Simulation summary

IGZO (InGaZnO₄) (space group P2/m, #10), Co-for-Ga substitution, Ga and Zn ordered in rows, charge 0, spin 2, about Cs symmetry, nucleus: Zn with 4 O at 1.98 to 2.01 Å, 3.34 Å from the atom with the most spin, mean of 2 alike; DD-PBE0 on HSE06 geometries (remark: the isotropic part lacks core polarization); isotropic hyperfine coupling constant of ⁶⁷Zn: 0.82 MHz; axial component (A∥ − A_iso)/2 of the ⁶⁷Zn hyperfine tensor: 0.28 MHz
wurtzite ZnO (space group P63mc), N on O's site next to interstitial H, charge +1, spin 1/2, about Cs symmetry, nucleus: Zn with 3 O at 1.96 to 1.98 Å and 1 N at 1.98 Å, 1.98 Å from the atom with the most spin, mean of 2 alike; HSE06 (remark: the isotropic part lacks core polarization); isotropic hyperfine coupling constant of ⁶⁷Zn: -21.5 MHz; axial component (A∥ − A_iso)/2 of the ⁶⁷Zn hyperfine tensor: -2.09 MHz
diamond cubic Si (space group Fd-3m), Al on Si's site next to Zn on Si's site, charge 0, spin 1/2, about Cs symmetry, nucleus: Zn with 3 Si at 2.32 to 2.39 Å and 1 Al at 2.88 Å, part of the defect, 2.39 Å from the atom with the most spin; PBEsol on HSE06 geometries (remark: the cell is far too small for this state; the isotropic part lacks core polarization); isotropic hyperfine coupling constant of ⁶⁷Zn: -3.81 MHz; axial component (A∥ − A_iso)/2 of the ⁶⁷Zn hyperfine tensor: 5.33 MHz
alpha-aluminum oxide, Zn-for-Al substitution, charge 0, spin 1/2, about C1 symmetry, nucleus: Zn with 6 O at 1.92 to 2.12 Å, part of the defect, 2.08 Å from the atom with the most spin; r2SCAN on HSE06 geometries (remark: the isotropic part lacks core polarization); isotropic hyperfine coupling constant of ⁶⁷Zn: -47.0 MHz; axial component (A∥ − A_iso)/2 of the ⁶⁷Zn hyperfine tensor: 17.8 MHz